Task: estimate the HSE06 result for BN (F-43m) (remark: doubtful: it includes the strain energy of another functional's geometry).
Answer: E − E(P63/mmc) 30.27 meV atom⁻¹